Simulation summary

amorphous InGaZnO4 (cooled at 270 K/ps), In atom (bonded to 6 O; to 5 O without the defect; 3.29 Å from the defect) at interstitial H (charge -1; as H on metal; nearest metals In at 1.8 Å, Zn at 2.0 Å, Zn at 2.5 Å, Ga at 3.2 Å and Zn at 3.2 Å); r2SCAN meta-GGA (remark: such values missed their lab check, which had only other elements; a learned potential made the glass; usually not the lowest form at this charge; includes a lasting rearrangement of the glass; the sign means little, as η is near 1); quadrupole coupling C_Q of ¹¹⁵In 201 MHz; field-gradient asymmetry η 0.91